Calculated properties

formula & symmetry & system & functional & remark & WF [eV] \\
\hline
VTiHfSe$_{6}$ & Cm & 2D form, 1 layer & HISS & doubtful: this k-mesh is coarse for a metal & 6.49 \\